Simulation summary

Cd₂Mg₃ZnO₆ in P1, no. 1 by HSE06 → formation energy -1.93 eV/atom